Compound; Symmetry; Functional; Bulk modulus [GPa]
SnSi3; P3m1; GFN1-xTB (tight binding); 74
cubic MnZn; Pm-3m; DFT (LDA); 160